GGA-PBEsol gives a slab model of the (001) surface of RhCo2 (parent-cubic {110} orientation, thickness of about 12 Å, with replacement of the outermost cobalt by platinum) a DOS within ~0.2 eV of E_F of 1.466 states/eV per atom, a spin polarization around the Fermi energy of -13.57 % and a maximum spin magnetic moment on a single atom of 1.750 Bohr magnetons.
r2SCAN meta-GGA gives S substituting for Br in AuBr (Fddd) (under +2% of biaxial strain in the (110) plane, 25% S) a total magnetic moment per cell of 1 Bohr magnetons and a maximum spin magnetic moment on a single atom of 0.415 Bohr magnetons.
GGA-PBEsol gives a neutral Se-on-Te antisite in PbCdSeTe (R3m) (under +3% of biaxial strain in the (0001) plane (on the ordered crystal's own axes), 28-atom cell) a theoretical E_LUMO − E_HOMO of 0.147 eV.
GGA-PBE gives the (11-20) surface of InAuSb2 (P3m1) (8.6 Å film) (remark: doubtful: it includes the strain energy of another functional's geometry) a surface energy γ of 0.1 J/m^2.
HSE06@PBE gives a sheet of Sb2As2P3I3 a theoretical energy band gap of 0.5 eV.
RPBE predicts that Zr2SnSiO8 (No. 119) (remark: doubtful: it includes the strain energy of another functional's geometry) has an E_form of -2.5 eV per atom.
r2SCAN meta-GGA gives MgSc4CdAl2 (No. 166) a DOS within ~0.4 eV of E_F of 0.646 states/eV per atom.
DFT-LDA gives a two-dimensional crystal of In2NCl (No. 31) (2L) an energy of cleavage of 0.4 J/m^2.
r2SCAN meta-GGA gives hexagonal trilithium antimonide (No. 194) a theoretical energy band gap of 0.9 eV. When it is measured, the band gap is 1.0 eV (hexagonal, n-type).
PET-OMat-S (machine-learned potential) gives PtNi3Al4 (No. 65) a min. optical phonon freq. at Γ (imag. as negative) of 87.03 cm^-1.
GGA-PBEsol gives NbMoAs2 (P-3m1) a lattice constant a of 6.655 angstrom and a unit-cell parameter c of 6.850 angstrom.
HSE06@PBE gives a two-dimensional crystal of SnPtS4 (No. 12) (1-layer slab) a theoretical energy band gap of 2.5 eV.